With PET-OMAD-S (machine-learned potential), we obtain for a (100)-oriented YCuAsP surface (#129) (7.6 Å thin film) a surface energy σ of 1.28 J m⁻².

Calculations on a (112̄0)-oriented Al₂GaP₂As surface (#156) (7.8 Å thin film) with PET-OMat-S+D3(BJ) (machine-learned potential) yield a surface energy σ of 1.02 J m⁻².

Calculations on a (110)-oriented ScAlN₂ surface (#123) (17.2 Å thin film) with r²SCAN yield a surface energy σ of 1.11 J m⁻².

With GGA-PBEsol, we obtain for a (100)-oriented orthorhombic CuSe₂ surface (12.5 Å thin film) a surface energy σ of 0.53 J m⁻².

With GGA-PBEsol, we obtain for the (010) surface of Pt2Mo-type VNi2 (Immm) (8.9 Å film) (remark: doubtful: it includes the strain energy of another functional's geometry) a surface energy σ of 3.22 J m⁻².

Calculations on a (101)-oriented PdPb₂ surface (#140) (4.4 Å thin film) with GGA-PBEsol yield a surface energy σ of 0.64 J m⁻².

With PBE+D3(BJ), we obtain for a (112̄0)-oriented ZnTlGaO₄ surface (#160) (8.5 Å thin film) (remark: doubtful: it includes the strain energy of another functional's geometry) a surface energy σ of 1.04 J m⁻².

Calculations on a (111)-oriented L12 ZrIr₃ surface (#221) (6.9 Å thin film) with PET-OMat-S (machine-learned potential) yield a surface energy σ of 2.19 J m⁻².

With GGA-PBE, we obtain for a (112̄0)-oriented delafossite PdCoO₂ surface (#166) (7.2 Å thin film) a surface energy σ of 1.41 J m⁻².

Calculations on a (0001)-oriented β-MoSi₂ surface (#180) (4.4 Å thin film) with SCAN (remark: doubtful: it includes the strain energy of another functional's geometry) yield a surface energy σ of 2.27 J m⁻².

Calculations on the (100) surface of LiNiP (P4/nmm) (7.5 Å film) with PET-OMat-S (machine-learned potential) yield a surface energy σ of 0.89 J m⁻².

As measured, VC (Fm-3m) has a mean surface energy of 1.35 J/m². Calculations on a (001)-oriented B1 VC surface (16.6 Å thin film) with GGA-PBE yield a surface energy σ of 1.21 J m⁻².

Calculations on a (110)-oriented gamma''-FeN surface (4.4 Å thin film) with GGA-PBEsol (remark: doubtful) yield a surface energy σ of 1.78 J m⁻².

Calculations on a (112̄0)-oriented GaAl₃N₄ surface (#156) (4.7 Å thin film) with PET-MAD-S 1.6+D3(BJ) (machine-learned potential) yield a surface energy σ of 2.64 J m⁻².

Calculations on a (100)-oriented AgCuSn surface (#139) (8.2 Å thin film) with r²SCAN (remark: doubtful: it includes the strain energy of another functional's geometry) yield a surface energy σ of 0.83 J m⁻².

With GGA-PBE, we obtain for a (100)-oriented SiGeO₄ surface (#65) (9.2 Å thin film) a surface energy σ of 1.11 J m⁻².

Calculations on the (11-20) surface of Ca2F3Cl (R3m) (5.9 Å film) with WC (remark: doubtful: it includes the strain energy of another functional's geometry) yield a surface energy σ of 0.64 J m⁻².

With GGA-PBE, we obtain for a (100)-oriented BaZnAsF surface (#129) (8.4 Å thin film) (remark: doubtful: it includes the strain energy of another functional's geometry) a surface energy σ of 0.52 J m⁻².

Calculations on a (110)-oriented gamma-LiBO₂ surface (4.5 Å thin film) with rSCAN (remark: doubtful: it includes the strain energy of another functional's geometry) yield a surface energy σ of 0.87 J m⁻².

With GGA-PBEsol, we obtain for a (001)-oriented β-TaNO surface (#14) (10.3 Å thin film) (remark: doubtful: it includes the strain energy of another functional's geometry) a surface energy σ of 1.93 J m⁻².

Calculations on a (101̄0)-oriented Na₂Li₄InSb surface (#166) (4.2 Å thin film) with GGA-PBE (remark: doubtful: it includes the strain energy of another functional's geometry) yield a surface energy σ of 0.58 J m⁻².

Calculations on a (110)-oriented VNbN₂ surface (#36) (11.8 Å thin film) with GGA-PBEsol yield a surface energy σ of 3.29 J m⁻².

Calculations on a (112̄0)-oriented Zn₂SSe surface (#156) (7.9 Å thin film) with PET-OMAD-S (machine-learned potential) yield a surface energy σ of 0.37 J m⁻².

With r²SCAN, we obtain for a (112̄0)-oriented PbSb2O6-type SrSb₂O₆ surface (#162) (5.4 Å thin film) (remark: doubtful: it includes the strain energy of another functional's geometry) a surface energy σ of 1.18 J m⁻².